Calculated properties

With HSE06 (partly with r2SCAN force constants) + T-matrix and Boltzmann transport, we obtain for a Nb-on-Si substitution (NbSi) in 4H-SiC (4H, site Si_k, charge 0, 2S = 1, directional avg.) (remark: the same calculation in r2SCAN missed its lab check; leaves out scattering by the defect's spin or reorientation; rough, as its electronic state depends on the k-points; the force constants are rough) a lattice thermal conductivity at 300 K (1e17 defects/cm³) of 464 W/(m K), a lattice thermal conductivity at 300 K (1e18 defects/cm³) of 428 W/(m K), a lattice thermal conductivity at 300 K (1e19 defects/cm³) of 301 W/(m K) and a lattice thermal conductivity at 300 K (1e20 defects/cm³) of 129 W/(m K). Calculations on a vanadium-on-In substitution in GaInZnO₄ in R3m, no. 160 (ordered cell, defect charge +1, 1 unpaired e⁻, free-carrier scattering omitted, nd = 1e20 cm⁻³, isotropic average) with PBEsol (partly with r2SCAN force constants) + T-matrix and Boltzmann transport (remark: the same calculation in r2SCAN missed its lab check on dopants that give free carriers; the defect's scattering is probably a little low; leaves out scattering by the defect's spin or reorientation; the change in the bonds probably reaches beyond the atoms calculated; the real, disordered material conducts heat much less well; sensitive to a small gap between the defect's levels) yield a lattice thermal conductivity at 300 K (with only the defect's force-constant change) of 19.0 W/(m K). Calculations on Si on N's site in wurtzite GaN in P63mc (neutral, 1 unpaired electron, averaged over directions) with PBEsol (partly with r2SCAN force constants) + T-matrix and Boltzmann transport (remark: the same calculation in r2SCAN missed its lab check; leaves out scattering by the defect's spin or reorientation; the change in the bonds probably reaches beyond the atoms calculated; rough, as it's largely extrapolated to long waves; from a small supercell, whose images affect the defect strongly) yield a lattice thermal conductivity at 300 K (1e21 defects/cm³) of 22.0 W/(m K).